DFT results

With r2SCAN meta-GGA, we obtain for LaNi4Ga intermetallic [No. 65] an E_form of -0.4 eV per atom.
With r2SCAN meta-GGA, we obtain for BaPRu2Si [No. 107] an E_form of -0.9 eV per atom.